Computed values

RPA@r2SCAN run on monoclinic C2 Cd1 N4 Zn1 (P2/m) finished: energy relative to the composition-weighted average of CdCN2 and ZnCN2 in their R-3m forms = 13.53 meV per atom